Computed values

Task: estimate the the study of adsorption in HSE06 (starting from r2SCAN's structures) result for the intermetallic TiTa3Nb6(31-1) surface (P2_1/m).
Answer: H adsorption energy (HSE06) -1.18 eV, energy of adsorption of CH3 from the Heyd–Scuseria–Ernzerhof (HSE06) functional -0.32 eV and ΔE_ads(H) − ΔE_ads(CH3) (HSE06) -0.87 eV

Task: estimate the the study of adsorption in HSE06 (starting from r2SCAN's structures) result for the (112) surface plane of lanthanum nickel silver germanide La2Ni4AgGe3 (P-4m2).
Answer: H adsorption energy (HSE06) -0.52 eV, energy of adsorption of CO from the Heyd–Scuseria–Ernzerhof (HSE06) functional -1.505 eV and ΔE_ads(H) − ΔE_ads(CO) (HSE06) 0.99 eV

Task: estimate the the study of adsorption in HSE06 (starting from r2SCAN's structures) result for the (012) surface plane of tantalum nickel arsenide Ta2NiAs (P2_1/m).
Answer: H adsorption energy (HSE06) -1.109 eV

Task: estimate the the study of adsorption in HSE06 (starting from r2SCAN's structures) result for the (210) surface plane of tantalum nickel arsenide TaNiAs (Pnma).
Answer: H adsorption energy (HSE06) -0.826 eV